Y2Ni2Al [C2/c] was studied in DFT (r2SCAN), where its states at the Fermi level per eV per atom of its element (Y 4d) equals 0.82, its states at the Fermi level per eV per atom of its element (Ni 3d) equals 0.48 and its states at the Fermi level per eV per atom of its element (Al 3p) equals 0.69.